With DFT-HSE06, we obtain for Sr2As2O2Se3 [C2/m] (on the lattice of Sr2Sb2O2Se3) a computed band gap of 1.3 eV.

With DFT-HSE06, we obtain for BiTlSeTe [No. 187] a computed band gap of 1.0 eV.